formula; space group; system; functional; remark; result
GaAl4Sb5; Imm2; -; HSEsol; -; formation energy -0.25 eV per atom
O₅PaV; C2/c, #15; -; HSE06; -; "lattice thermal conductivity along a at 300 K by the Boltzmann equation in HSE06 3.15 W/(m K); lattice thermal conductivity along b at 300 K by the Boltzmann equation in HSE06 1.12 W/(m K); lattice thermal conductivity along c at 300 K by the Boltzmann equation in HSE06 3.15 W/(m K); free path beyond which half of the heat is carried at 300 K by the Boltzmann equation in HSE06 14.3 nm; mean lattice thermal conductivity with one isotope of each element at 300 K by the Boltzmann equation in HSE06 2.53 W/(m K); share of the heat-carrying phonons' scattering that is by four-phonon collisions at 300 K by the Boltzmann equation in HSE06 30.6 %"
MgNaO₄V; Pnma, #62; -; r2SCAN+U; -; "electronic permittivity 3.27; lowest optical vibration at Γ 57 cm⁻¹; highest vibration at Γ, with the longitudinal shift 976 cm⁻¹; lowest polar vibration 57 cm⁻¹; static birefringence 1.646"
CuNpTe₂; P2₁/c, #14; -; r2SCAN; -; magnetic moment 1.00 μB per atom
CaLa2C; P-3m1; gap: HSE06; an index that was given by hand; with an index that was given by hand; "mask's difference in best focus between two pitches 11.4 nm; thickness for an optical density of 3 at 193 nm 122 nm; contrast of the mask's dense lines 97.3 %; film's refractive index n at 193 nm 1.10; film's extinction coefficient k at 193 nm 0.90"
CdCu₂GeSTe₃; Cm, #8; -; r2SCAN; -; formation energy -0.28 eV per atom
CuNaO; I4/mmm, #139; temperature: 300, carriers: holes, doping: 19; AMSET, without screening, in r2SCAN with spin-orbit coupling; -; "mobility of holes at 300 K by AMSET 2 cm²/(V s); Seebeck coefficient with 10¹⁹ holes per cm³ at 300 K by AMSET 504 μV/K; peak power factor with holes at 300 K by AMSET 2.4 μW/(cm K²)"
Y2TiO5; Pnma; -; r2SCAN; -; calculated least direct gap 2.83 eV
Ca11Al14O32; C2; (010) surface; r2SCAN; may be polar; surface energy 1.39 J/m²
Cu₂MgSiTe₄; I4̄2m, #121; gap: HSE06, wavelength: 1310, height: 262; an index that was given by hand; with an index that was given by hand; "least pitch of two waveguides at 1310 nm 997 nm; highest principal refractive index at 1310 nm 3.12"
TmCuMo2O8; C2/c; -; r2SCAN; -; volume 11.3 Å³ per atom
La3AgO; Cmcm; (130) surface; r2SCAN+rVV10; -; work function 2.81 eV
Ga₄Se₃; Pnnm, #58; -; r2SCAN+rVV10; -; "shear modulus 26 GPa; Young's modulus 64 GPa"
ZrTe2; P-3m1; -; r2SCAN, intrinsic part, bands filled at 300 K; -; "spin Hall conductivity in r2SCAN with the spin along its own flow 43 ħ/e S/cm; spin Hall conductivity in r2SCAN -50 ħ/e S/cm"
dolomite-type B₂O₆SnSr; -; -; r2SCAN; -; static dielectric constant 8.9
La2Mn2Co15; R-3m; -; r2SCAN; -; "largest atomic moment 3.53 μB; magnetisation 1.44 T; size of the spin polarisation at Fermi level 43 %; lead of parallel spins over the best other order 90 meV per magnetic atom"
Al₂CS; I4̄2d, #122; -; time-dependent r2SCAN; -; main peak of electron energy loss by TDDFT 19.2 eV
Cl₄FSb; I4̄, #82; -; r2SCAN+D4; -; volume 27.1 Å³ per atom
In₆LaY; P4/mmm, #123; -; PBEsol; -; phonon-limited resistivity at 300 K 15.6 μΩ cm
Fe2Zn; I4/mmm; (103) surface; r2SCAN+rVV10; -; work function 4.75 eV
L12 MnPt₃; -; -; r2SCAN; -; "ratio of the second-greatest to the greatest of the three principal plasma energies 1; share of sunlight that a flat surface absorbs 35 %; transmittance of daylight through a film 10 nm thick 19 %; plasmonic quality −ε1/ε2 at 633 nm 0.17; reflectance at 633 nm 58 %; contrast of the reflectance between polarisations at 633 nm 0 points"
FeS₁₄Si₂Y₆; P3, #143; -; r2SCAN; -; calculated band gap 0.79 eV
CuGaTe₄Zn₂; I4̄2m, #121; -; r2SCANh, of the electrons alone, at long wavelengths; -; "birefringence 0.019; refractive index 2.912"
CrGaO₆Te; P4₂nm, #102; -; r2SCAN; -; "largest atomic moment 2.39 μB; magnetisation 0.00 T; lead of parallel spins over the best other order -2 meV per magnetic atom"